Simulation summary

| compound | case | method | remark | Fermi level, counted upwards from the conduction band minimum, at which the ion takes two electrons and parts into a neutral O vacancy and a distant ion (charge +1) [eV] |
|---|---|---|---|---|
| F on O's site in amorphous InGaZnO4 of low density (4.75 g/cm³) | at an O site originally bonded to Ga at 1.86 Å, Ga at 1.89 Å, In at 2.23 Å | DFT-HSE06 | a learned potential made the glass; not checked against measurements; one site in one model | 0.42 |